Computed values

the actinium protactinium sulfide AcPaS4 [P4/mmm] (evaluated at temperature T = 600 K) was studied in r²SCAN+rVV10, where its frequency at 50% cumulative lattice thermal conductivity for 100 nm grains equals 59 1/cm and its frequency at 90% cumulative lattice thermal conductivity for 100 nm grains equals 211 1/cm.